Within TASK on r2SCAN+rVV10 geometries, a polar Pca2_1 Hf0.5Zr0.5O2(001) slab between the Ti faces of two TiN(111) electrodes shorted together (8 cation planes thick, ordered alloy, rock-salt TiN strained to fit the film, abrupt single-domain model, polarization counted from cubic fluorite, with 1 O removed for each outermost cation at its top interface, polarized toward the top interface) (remark: not checked against measurements; a band edge is near the Fermi level in r2SCAN+rVV10, so carriers may spill into the film; electrons in the film probably pin an interface's barrier; the reference film became distorted at an interface) is found to have a change in conduction band offset at the top electrode relative to the stoichiometric interface of -0.55 eV.
a shorted capacitor of polar (Pca21) HfO2 (001) between W(110) electrodes (8 cation planes thick, bcc W strained to fit the film, abrupt single-domain model, polarization counted from cubic fluorite, with 1/2 N added for each outermost cation at its top interface, polarized away from the top interface) was studied in PBEsol on r2SCAN+rVV10 geometries (remark: not checked against measurements), where its change in conduction band offset at the top electrode relative to the stoichiometric interface equals 0.06 eV.
the short-circuited W(110)/Pca2_1-Hf0.5Zr0.5O2(001)/W(110) heterostructure (8 cation planes thick, ordered alloy, bcc W strained to fit the film, abrupt single-domain model, polarization counted from cubic fluorite, with Mo in place of all the outermost cations and 1 O added for each outermost cation at its top interface, polarized toward the top interface) was studied in TASK on r2SCAN+rVV10 geometries (remark: not checked against measurements), where its change in conduction band offset at the top electrode relative to the stoichiometric interface equals 0.27 eV.
Within PBEsol on r2SCAN+rVV10 geometries, the short-circuited W(110)/Pca2_1-ZrO2(001)/W(110) heterostructure (8 cation planes thick, bcc W strained to fit the film, abrupt single-domain model, polarization counted from cubic fluorite, with 1/2 O removed for each outermost cation at its top interface, polarized away from the top interface) (remark: not checked against measurements) is found to have a change in conduction band offset at the top electrode relative to the stoichiometric interface of -0.18 eV.
Within TASK on r2SCAN+rVV10 geometries, a shorted Hf0.5Zr0.5O2-based FeCAP (Pca21 phase, (111) orientation) with Pt(111) electrodes (6 cation planes thick, ordered alloy, fcc Pt strained to fit the film, abrupt single-domain model, polarization counted from cubic fluorite, with 1/2 O removed and 1/2 N added for each outermost cation at its top interface, polarized away from the top interface) (remark: not checked against measurements; an electrode reconstructed in the reference capacitor) is found to have a change in conduction band offset at the top electrode relative to the stoichiometric interface of -0.43 eV.
a short-circuited Ru(0001)/wurtzite Al0.67Sc0.33N(0001)/Ru(0001) capacitor (8 cation planes thick, ordered alloy with zigzag chains of the rarer cation, hcp Ru strained to fit the film, abrupt single-domain model, with 2/3 N added for each outermost cation at its top interface, polarized toward the top interface) was studied in RPBE on r2SCAN+rVV10 geometries (remark: not checked against measurements), where its change in conduction band offset at the top electrode relative to the stoichiometric interface equals 0.33 eV.
the W(110)/wz-Al0.67Sc0.33N(0001)/W(110) heterostructure under short-circuit conditions (8 cation planes thick, ordered alloy with zigzag chains of the rarer cation, bcc W strained to fit the film, abrupt single-domain model, with 1/3 N added for each outermost cation at its top interface, polarized away from the top interface) was studied in PBEsol on r2SCAN+rVV10 geometries (remark: not checked against measurements), where its change in conduction band offset at the top electrode relative to the stoichiometric interface equals 0.21 eV.
a shorted capacitor of polar (Pca21) Hf0.5Zr0.5O2 (001) between RuAl(110) electrodes (8 cation planes thick, ordered alloy, CsCl-type RuAl strained to fit the film, abrupt single-domain model, polarization counted from cubic fluorite, with 1/2 O removed for each outermost cation at its top interface, polarized away from the top interface) was studied in RPBE on r2SCAN+rVV10 geometries (remark: not checked against measurements), where its change in conduction band offset at the top electrode relative to the stoichiometric interface equals -0.21 eV.